Computed values

crystal & system & method & valence band maximum below the vacuum level [eV] \\
\hline
AuK2Cs3As2 & thin (11-20)-oriented layer, thickness ≈ 9 Å, indices referred to the ordered cell, Ag substituted for the outermost Au & rev-vdW-DF2 & 2.71 \\